Calculated properties

Calculations on Si segregated at the Σ5 (210)[001] symmetric tilt grain boundary in bcc Mo (1 solute atom per 0.89 nm²) with RPBE (remark: the same calculation in r2SCAN missed its lab check) yield an E_seg at the most favorable segregation site, relative to a substitutional site in bulk Mo (negative if bound) of -1.35 eV.